Simulation summary

- B1 RbF: r2SCAN meta-GGA transverse sound velocity 1.94 km s⁻¹, Debye temp. 223 K; vs measured: transverse speed of sound 1.82 km/s (rock salt, polycrystal), Debye temperature 228 K